Simulation summary

When PdAg2Sn4 in R-3m, rhombohedral (on the lattice of PdCu2Sn4) is calculated with BEEF-vdW, the DOS within ~0.2 eV of EF is 0.401 states/eV per atom.
We ran DFT-PBEsol on MAX-phase V2GaC (+3.6% uniaxial strain along [11-20]) and found that its DOS within ~0.2 eV of EF is 0.569 states/eV per atom, its strain-induced change in total energy is 13.45 meV/atom and its σ (uniaxial, tension positive) is 10.14 GPa.
When TaTiSi2 in Amm2, orthorhombic (on the lattice of ZrTiSi2) is calculated with rev-vdW-DF2, the DOS within ~0.2 eV of EF is 0.682 states/eV per atom and the ⟨vF⟩ is 3.610 10⁵ m/s.
When V2PdN in P63/mmc, hexagonal (on the lattice of Ti2PdN) is calculated with DFT-PBEsol, the DOS within ~0.2 eV of EF is 0.707 states/eV per atom.
We ran rMS-RPBEl on CaMgAgY in F-43m, cubic (+3.6% uniaxial strain along [110], other dimensions held) and found that its DOS within ~0.2 eV of EF is 0.817 states/eV per atom, its ⟨vF⟩ is 4.362 10⁵ m/s, its strain-induced change in total energy is 7.388 meV/atom and its σ (uniaxial, tension positive) is 2.318 GPa.
When L12 Pt3Ag in Pm-3m, cubic (+2.4% biaxial strain in the (001) plane, other dimensions held) is calculated with SCAN, the DOS within ~0.2 eV of EF is 0.886 states/eV per atom and the ⟨vF⟩ is 4.072 10⁵ m/s.
We ran DFT (r2SCAN) on Y3Ag2Ga in P4/mmm, tetragonal and found that its DOS within ~0.2 eV of EF is 0.558 states/eV per atom.
When MgRh2B2 in I4/mmm (on the lattice of MgCo2B2) is calculated with r2SCAN+rVV10, the DOS within ~0.2 eV of EF is 0.197 states/eV per atom.
When Ru2IrSi3 in P4/mmm is calculated with PBEsol+SOC, the DOS within ~0.2 eV of EF is 0.514 states/eV per atom.
When MgP3 in R-3m, rhombohedral is calculated with optPBE-vdW, the DOS within ~0.2 eV of EF is 0.343 states/eV per atom.
We ran MS-B86bl on ScAgZn2 in F-43m, cubic and found that its DOS within ~0.2 eV of EF is 0.405 states/eV per atom and its ⟨vF⟩ is 6.219 10⁵ m/s.
When ZrV3P2 in I4mm, tetragonal is calculated with DFT-PBEsol, the DOS within ~0.2 eV of EF is 0.831 states/eV per atom, the Voigt–Reuss–Hill shear modulus is 66.30 GPa, the modulus of elasticity (Hill average) is 178.5 GPa, the elastic modulus C11 is 225.4 GPa, the elastic modulus C12 is 202.0 GPa and the elastic modulus C13 is 138.8 GPa.
We ran hybrid DFT (HSE06) on SrTaIr2Al in I-4m2, tetragonal and found that its DOS within ~0.2 eV of EF is 0.530 states/eV per atom.
We ran hybrid DFT (HSE06) on MnHfH6 in R-3m and found that its DOS within ~0.2 eV of EF is 0.049 states/eV per atom, its spin polarisation of the electronic states near the Fermi level is -92.51 % and its largest local spin magnetic moment μ_spin is 0.940 Bohr magnetons.
When TiNiSi4 in R-3m, rhombohedral (+1.5% uniaxial strain along [11-20], other dimensions held) is calculated with DFT-PBEsol, the DOS within ~0.2 eV of EF is 0.362 states/eV per atom, the strain-induced change in total energy is 2.305 meV/atom and the σ (uniaxial, tension positive) is 3.323 GPa.
We ran vdW-DF3-opt1 on SrMgZnGa2 in I-4m2 (at 2 GPa) and found that its DOS within ~0.2 eV of EF is 0.411 states/eV per atom.
When Zr3Ru in Immm, orthorhombic is calculated with DFT (LDA), the DOS within ~0.2 eV of EF is 1.030 states/eV per atom and the ⟨vF⟩ is 3.231 10⁵ m/s.
We ran DFT (LDA) on SnNb2GaSb2 in P-4m2, tetragonal and found that its DOS within ~0.2 eV of EF is 0.380 states/eV per atom.
When PdAuMg in I4mm, tetragonal is calculated with hybrid DFT (HSE06), the DOS within ~0.2 eV of EF is 0.280 states/eV per atom and the ⟨vF⟩ is 9.807 10⁵ m/s.
We ran DFT-PBEsol on YTiB4 in Immm (on the lattice of YZrB4) and found that its DOS within ~0.2 eV of EF is 0.269 states/eV per atom, its direction-averaged ωp is 4.632 eV and its direction-averaged ρλ is 13.20 10⁻¹⁶ Ω m².
When TiNbCr4 in F-43m, cubic is calculated with DFT (LDA), the DOS within ~0.2 eV of EF is 0.687 states/eV per atom.
When VCoSi in P63mc, hexagonal is calculated with hybrid DFT (HSE06), the DOS within ~0.2 eV of EF is 0.182 states/eV per atom.
We ran rVV10 on Ge2S2SeTe in P3m1 (on the lattice of Sn2S2SeTe) and found that its DOS within ~0.2 eV of EF is 0.722 states/eV per atom.
We ran DFT (r2SCAN) on SrAlLaIn in P4mm, tetragonal and found that its DOS within ~0.2 eV of EF is 0.567 states/eV per atom, its direction-averaged ωp is 3.895 eV, its unscreened plasma energy in the basal plane is 3.693 eV, its c-axis unscreened plasma energy is 4.269 eV, its direction-averaged ρλ is 19.74 10⁻¹⁶ Ω m² and its ab-plane ρ × λ is 22.61 10⁻¹⁶ Ω m².